First-principles data

[evGW0@r²SCAN] Sc5YO9 [P3m1]: calculated smallest direct gap = 5.959 eV